Compound  Symmetry  Case  Method  Calculated minimum direct energy gap [eV]
orthorhombic BAlN2  Pmn2_1  (1 0 0) slab, film thickness 7.1 Å  GGA-PBEsol  2.933